With BLYP, we obtain for vacancy-ordered double perovskite cesium hafnium iodide a computed band gap of 2.24 eV.